Computed values

Zn at the Sn position (4-fold site) in La-Cu-Al-Sn compound La₂Cu₄AlSn₃ (C222) (1 in every 9 substituted) was studied in MACE-MPA-0 (machine-learned potential), where its substitution energy equals 0.55 eV.